Calculated properties

Task: estimate the r2SCAN result for K$_3$Ho(PO$_4$)$_2$ (P2$_1$/m, no. 11).
Answer: volume 13.8 Å³/atom

Q: What does r2SCAN+rVV10 give for CsYUSe$_5$ (Cmcm, no. 63)?
A: The volume is 30.5 Å³/atom.

Q: What does r2SCAN give for K$_2$AgInF$_6$ (R$\bar{3}$, no. 148)?
A: The volume is 16.7 Å³/atom.

Task: estimate the r2SCAN result for Ta$_3$NbFe$_2$ (P4/mmm, no. 123).
Answer: volume 15.7 Å³/atom